At the r2SCAN+rVV10 level, an F atom (bonded to P; one of 5 alike) of intact adsorbed PF5 on α-cristobalite SiO2(101) surface with 4.9 single silanol groups per nm² (surface concentration Γ = 0.61 nm⁻²) (remark: at best metastable, as a reacted form is lower) shows a F–P bond length of 1.55 Å and a z coordinate relative to the highest non-hydrogen atom of the slab without adsorbate of 3.2 Å.